Computed values

compound; space group; system; functional; remark; result
RbLi2BiBr3Cl3; P1, no. 1; -; PBEsol; -; low-frequency dielectric constant 9.1
AlSbO4; Cmcm, no. 63; -; PBEsol; -; lowest zone-centre optic mode frequency (negative when imaginary) 42.66 cm^-1
Sc2Pd3In2; R-3m, no. 166; -; MACE-MPA-0 (machine-learned potential); -; "elastic stiffness coefficient c44 22.86 GPa; Poisson's ratio (Hill) 0.343; v_L (polycrystal) 4.020 km/s; polycrystalline shear wave velocity 1.967 km/s; θ_D^el 244.7 K"
SrTaP2O8; C2/m, no. 12; -2% isotropic strain within the (001) plane; WC; -; calculated E_g 0.00 eV
GaAlTeS; P3m1; -; r2SCAN+D3(BJ); -; formation energy from the elements -0.66 eV per atom
IrPt; I4_1/amd, no. 141; -; PBEsol; -; ρ(300 K) 7.2 μΩ cm
Ca2NF; Fd-3m, no. 227; -; r2SCAN; -; max. Γ phonon freq. (computed cell) 540.8 cm^-1
NbHfB2; Amm2; -; r2SCAN; -; calculated E_g 0.00 eV
HfSeTe; P3m1; -; SCAN+rVV10; -; average volume per atom 27.8 Å³/atom
YScPt4Al2; P-6m2; -; r2SCAN; -; "unit-cell edge length a 4.274 Å; lattice constant c 9.005 Å; density ρ 11.29 g/cc; mean nearest-neighbor separation 2.657 Å"
InGaBSb3; Imm2, no. 44; -; PET-MAD-S 1.6 (machine-learned potential); -; bulk modulus B_0 58 GPa
MgZn2O3; P3m1; -; vdW-DF; -; formation energy from the elements -2.08 eV per atom
zinc-blende GaBi; F-43m; -; PET-OMAD-S (machine-learned potential); -; bulk modulus B_0 39 GPa
MgScNO; Pmma; -; PBEsol; without LO-TO splitting; highest Γ-point phonon frequency 573 cm^-1
Ba3SrAg4Se6; Cm, no. 8; -1% isotropic strain within the (100) plane; HSE06; -; lowest zone-centre optic mode frequency (negative when imaginary) 38.54 cm^-1
Sb4S5; P2_1, no. 4; at 3 gigapascals; HSE06+D3(BJ); -; calculated E_g 1.49 eV
V2Sn; I4/mmm, no. 139; at 3 gigapascals; r2SCAN; -; ΔV/V -1.798 %
Cu2SiS3; Cmc2_1, no. 36; -2% uniaxial deformation along [100]; LDA; -; "strain energy 2.509 meV/atom; uniaxial stress (+ tensile, − compressive) -2.389 GPa"
AlNbMo4; P-3m1, no. 164; -; HSEsol; -; "D(E) averaged from about 0.2 eV below to about 0.2 eV above E_F 0.581 states/eV per atom; isotropic shear modulus μ (Hill approximation) 83.91 GPa; VRH-averaged elastic modulus E 225.3 GPa; elastic stiffness coefficient c11 374.1 GPa; elastic stiffness coefficient c12 203.9 GPa; elastic stiffness coefficient c13 148.4 GPa"
La2Ni3Si; P-6m2, no. 187; -; HSE06; -; calculated E_g 0.00 eV
Y2C; Cmcm, no. 63; -; AM05; doubtful: it includes the strain energy of another functional's geometry; formation energy from the elements -0.20 eV per atom
Ca3AuN; Pm-3m; -; PBEsol; without LO-TO splitting; highest Γ-point phonon frequency 325 cm^-1
Hf2ZrTiO8; Cmm2; -; r2SCAN; -; average volume per atom 12.1 Å³/atom
GaTaO4; Pnc2; -; r2SCAN; -; average volume per atom 10.6 Å³/atom
CrB-type CaSi; Cmcm; -3% uniaxial strain along [100], other dimensions held; r2SCAN; -; "D(E) averaged from about 0.2 eV below to about 0.2 eV above E_F 0.387 states/eV per atom; average Fermi velocity 4.066 10⁵ m/s; direction-averaged Drude plasma frequency 2.969 eV; direction-averaged ρλ 27.76 10⁻¹⁶ Ω m²; strain energy 7.242 meV/atom; uniaxial stress (+ tensile, − compressive) -3.325 GPa"
CdHg3ZnTe5; R3m, no. 160; -; PBEsol; without LO-TO splitting; highest Γ-point phonon frequency 179 cm^-1
Sn3PbSi2; Imm2; +1.2% biaxial strain in the (100) plane; r2SCAN; without LO-TO splitting; highest Γ-point phonon frequency 319 cm^-1
BaCaZnIn; F-43m; -; vdW-DF-cx; -; formation energy from the elements -0.32 eV per atom
Cd3Hg2Zn3S8; P3m1, no. 156; -2% isotropic strain within the (0001) plane; Stillinger-Weber (force field); -; average volume per atom 22.3 Å³/atom
CsRb3H4Se4; P1, no. 1; -3% [100] uniaxial strain, lateral dimensions fixed; r2SCAN+D3(BJ)-ATM; -; calculated E_g 3.17 eV
NaLi3TiS4; P-43m, no. 215; -; r2SCAN; -; "density ρ 1.773 g/cc; mean nearest-neighbor separation 2.392 Å; unit-cell edge length a 5.905 Å; average nearest-neighbor distance at the 4-coordinate Li site 2.472 Å"
Al3AsSb2; P3m1, no. 156; -1.6% isotropic strain within the (0001) plane; MS0; -; average volume per atom 26.8 Å³/atom